Task: estimate the DFT (r2SCAN) result for IrAl4Ge [I41/amd, no. 141].
Answer: number of electrons in occupied 4p states per Ge atom 3.2 and barycentre of the filled part of the Ge 4p band referenced to the Fermi energy -3.70 eV

Q: What does DFT (r2SCAN) give for Ba3MgIn2 [P4/mmm, no. 123]?
A: The number of electrons in occupied 5p states per Ba atom is 6.0, the barycentre of the filled part of the Ba 5p band referenced to the Fermi energy is -14.13 eV, the number of electrons in occupied 5s states per In atom is 1.7, the barycentre of the filled part of the In 5s band referenced to the Fermi energy is -5.00 eV, the number of electrons in occupied 5p states per In atom is 2.7 and the barycentre of the filled part of the In 5p band referenced to the Fermi energy is -0.97 eV.

Q: What does DFT (r2SCAN) give for Cu5Si2S7 [C2]?
A: The number of electrons in occupied 3d states per Cu atom is 9.7, the barycentre of the filled part of the Cu 3d band referenced to the Fermi energy is -2.02 eV, the number of electrons in occupied 3p states per Si atom is 2.2, the number of electrons in occupied 3p states per S atom is 4.8 and the barycentre of the filled part of the S 3p band referenced to the Fermi energy is -4.28 eV.

Task: estimate the DFT (r2SCAN) result for Ca5MgCu2 [Immm, no. 71].
Answer: number of electrons in occupied 3d states per Cu atom 9.9 and barycentre of the filled part of the Cu 3d band referenced to the Fermi energy -3.07 eV

Task: estimate the DFT (r2SCAN) result for Pa2OF8 [C2/m, no. 12].
Answer: number of electrons in occupied 6d states per Pa atom 1.3, VBM-referenced center of mass of the occupied Pa 6d partial DOS -3.28 eV, number of electrons in occupied 5f states per Pa atom 1.3, VBM-referenced center of mass of the occupied Pa 5f partial DOS -1.90 eV, number of electrons in occupied 2p states per O atom 4.4 and VBM-referenced center of mass of the occupied O 2p partial DOS -0.92 eV

Q: What does r2SCAN+rVV10 give for C13H8AgF3N4O3S2 [P-1, no. 2]?
A: The number of electrons in occupied 2p states per N atom is 3.4, the VBM-referenced center of mass of the occupied N 2p partial DOS is -4.63 eV, the number of electrons in occupied 1s states per H atom is 0.7, the VBM-referenced center of mass of the occupied H 1s partial DOS is -6.34 eV, the number of electrons in occupied 3p states per S atom is 2.6 and the VBM-referenced center of mass of the occupied S 3p partial DOS is -4.87 eV.

Q: What does DFT (r2SCAN) give for La2NiPt [Amm2, no. 38]?
A: The number of electrons in occupied 5d states per Pt atom is 8.9 and the barycentre of the filled part of the Pt 5d band referenced to the Fermi energy is -3.62 eV.

Q: What does r2SCAN+rVV10 give for SbOF3 [Cmcm, no. 63]?
A: The number of electrons in occupied 2p states per F atom is 5.6 and the VBM-referenced center of mass of the occupied F 2p partial DOS is -3.20 eV.